Calculated properties

* HgSnBi2 in Fm-3m: r²SCAN+SOC DOS near EF (about ±0.4 eV) 0.570 states/eV per atom